Crystal & Space group & Theory & Result \\
\hline
LaInGeS4 & P21 & r2SCAN+rVV10 & elastic constant (C11) 53.5 GPa; elastic constant (C12) 11.9 GPa; elastic constant (C13) 14.4 GPa; elastic constant (C22) 48.0 GPa; elastic constant (C23) 4.9 GPa; elastic constant (C33) 36.8 GPa \\
orthorhombic lanthanum chromium boride La$_2$CrB$_{10}$ & Pbam & r²SCAN & magnetic moment 0.00 μB per atom \\
monoclinic potassium magnesium palladium oxide K$_2$MgPd$_2$O$_6$ & C2/m & HSE06 & calculated band gap 3.24 eV \\
Zr4SiN2 & Cmcm & r²SCAN & absorption of a small sphere in water (400 to 700 nm) 17 μm²/μm³; absorption of a small sphere in water (700 to 1350 nm) 5.2 μm²/μm³ \\